Computed values

When a neutral Al vacancy (13-fold site) in TiNi2Al5 (I4/mmm) (32-atom cell, from the pure elements) is calculated with DFT-HSE06 (remark: doubtful: it includes the strain energy of another functional's geometry), the defect formation enthalpy ΔH$_{f}$ is 2.77 eV.
When La2ZnCrO6 (R-3) is calculated with DFT-PBEsol, the highest spin magnetic moment among all atomic sites is 1.685 Bohr magnetons.
When a neutral missing Cu atom (site 1 of 2) in monoclinic Cu$_{2}$In$_{2}$SiS$_{6}$ (No. 9) (44-site supercell) is calculated with DD-r2SCANH, the calculated ε(lowest unoccupied) − ε(highest occupied) is 0.000 eV.
When a neutral missing In atom (next to 4 In and 8 Sc) in tetragonal Sc$_{2}$In$_{3}$ (No. 83) (30-site supercell, μ_Sc at the Sc-rich limit) is calculated with DFT-r2SCAN, the defect formation enthalpy ΔH$_{f}$ is 1.32 eV.
We ran DFT-r2SCAN on a Ti dopant on an In site in rhombohedral ordered In$_{0.5}$Ga$_{0.5}$AlO$_{3}$ (No. 148) (site fraction 1/4) and found that its a-axis lattice constant is 5.055 Å, its c-axis length is 14.07 Å, its average distance from the impurity site to the 6 nearest atoms is 2.070 Å and its change in average atomic volume is -1.176 %.
When a cubic Ba$_{2}$P(001) slab (No. 227) (film 9.8 angstroms in thickness) is calculated with DFT-PBEsol, the specific surface energy is 0.32 J m⁻².
We ran DFT-r2SCAN on orthorhombic Ni$_{2}$In$_{3}$Au$_{5}$Ag$_{2}$ (No. 44) and found that its crystallographic density D$_{x}$ is 13.34 g/cm3, its mean nearest-neighbour distance is 2.785 Å, its a-axis lattice constant is 4.135 Å, its b is 4.143 Å, its c-axis length is 24.15 Å and its mean interatomic distance between gold and its 12 nearest neighbouring atoms is 2.913 Å.
When a Br dopant on a Se site (site 2 of 5) in trigonal Cd$_{4}$Zn$_{2}$Se$_{5}$Te (No. 156) (site fraction 1/15) is calculated with DFT-HSE06, the calculated ε(lowest unoccupied) − ε(highest occupied) is 0.000 eV.